Calculated properties

Fe5Si in P-62m, No. 189, (0001) plane strained biaxially by +1%, remaining dimensions unchanged by r2SCAN -> density of states N(E) averaged over approximately E_F ± 0.2 eV 0.758 states/eV per atom, spin polarization ratio near the Fermi energy -58.63 %, highest spin magnetic moment among all atomic sites 2.719 μB
Co4PdCu in P-6, No. 174 by LDA -> density of states N(E) averaged over approximately E_F ± 0.2 eV 0.927 states/eV per atom, spin polarization ratio near the Fermi energy -68.68 %, Hill shear modulus 92.35 GPa, VRH Young's modulus 245.9 GPa, elastic modulus C11 377.3 GPa, elastic modulus C12 201.8 GPa